Calculated properties

| Formula | Symmetry | Case | Theory | Remark | Result |
|---|---|---|---|---|---|
| sinoite (disilicon dinitride oxide) | - | H_{O} | DFT (r2SCAN) | this charge state isn't settled | Q_Bader(H), q = -2 -0.72 e |
| zinc-blende GeSi | F-43m | H on Ge's site | DFT (r2SCAN) | - | Q_Bader(H), q = +1 -0.69 e; Q_Bader(H), q = 0 -0.69 e; Q_Bader(H), q = -1 -0.65 e; Q_Bader(H), q = -2 -0.69 e |
| beta-Si3N4 | P63/m | H on N's site, on the 2c site with 3 Si neighbours at a mean 1.73 Å | DFT (r2SCAN) | - | Q_Bader(H), q = +2 -0.72 e; Q_Bader(H), q = 0 -0.78 e; Q_Bader(H), q = -2 -0.75 e |
| single hydrogen atom adsorbed on a suspended MoSi2N4 monolayer | - | - | hybrid DFT (HSE06) | such sites, shapes and spins missed their lab check | Bader charge of H for the defect in charge state -1 -0.70 e |
| 2H-molybdenum disulphide | #194 | H_{S} | r2SCAN+rVV10 | - | Q_Bader(H), q = +1 -0.42 e; Q_Bader(H), q = 0 -0.41 e; Q_Bader(H), q = -1 -0.40 e |
| zinc-blende aluminium phosphide | - | H_{i} | DFT (r2SCAN) | - | Q_Bader(H), q = +1 -0.66 e; Q_Bader(H), q = -1 -0.76 e |
| Cu2O | Pn-3m | interstitial H | DFT (r2SCAN) | - | Q_Bader(H), q = +1 -0.24 e; Q_Bader(H), q = 0 -0.34 e; Q_Bader(H), q = -1 -0.35 e |
| interstitial hydrogen in an m-HfO2(001) stack contacted on both sides by TaC(001) electrodes | - | located in the electrode at a distance of 3.8 Å from interface #2, areal concentration 7.5×10¹³ cm⁻² | DFT (PBEsol) | one site in one model | charge state of the H atom by Bader charge partitioning -0.14 e |